| compound | method | result |
|---|---|---|
| Al hopping along Si¹⁺-Si³⁺-O at a rough Si(001)/SiO2 interface (entry 16: Si-Si 2.34 Å, Si-O-Si 138°) | r2SCAN (CP2K, on a learned potential's structure) | energy change in the hop -1.88 eV; migration barrier 0.0647 eV |
| a-Ti0.33(Si,Ge)0.67/Si0.5Ge0.5 (contact sample 3, dopant: P on Ge, plane 2, site 3, NN: 1 Ge, 3 Si) | a tunnelling model on HSE06 with spin–orbit coupling | log10 of the contact resistivity in Ω cm² -9.43 |
| silicon contacted by amorphous Ti0.50Si0.50 (sample 3) with B in place of Si at site 1 of plane 3 (4 neighboring Si atoms) | r2SCAN (our DFT code, unrelaxed) | segregation energy from the bulk -1.13 eV; shift of the electron barrier 0.341 eV |
| O adsorbed on monolayer Pd on Au(111) after exposure to 1000 L of O2 at 480 K | kinetic Monte Carlo on the mean of r2SCAN and BEEF-vdW | oxygen coverage 0.26 ML |
| second structure of the Σ13(510) grain boundary in Cu | PET-MAD (a learned potential, grain ang: 20, relaxed ang: 15) | boundary energy 1.04 J/m²; excess volume 0.306 Å |
| Ge jump along Si⁴⁺–O–Si⁴⁺ (a-SiO2, structure G, bridge 21, θ(Si–O–Si) = 130°) | HSE06 (VASP, on a learned potential's structure) | energy change in the hop -0.269 eV; migration barrier 1.13 eV |
| Pb jump along Si(1+)-Si(1+)-O at the SiO2/Si(111) interface (model A, entry 16: Si-Si distance 2.30 Å, Si-O-Si angle 135°) | PET-MAD (a learned potential) | energy change in the hop -0.397 eV; migration barrier 3.44 eV |
| silicon diffusion from Si²⁺ via O to substitutional Ge on the Si³⁺ site in model D of the Si(110)/SiO2 interface (across-type hop 12, ∠Si–O–Si = 134°) | PET-MAD (a learned potential) | formation energy relative to the atom in crystalline Si 3.33 eV; energy change in the hop -0.599 eV |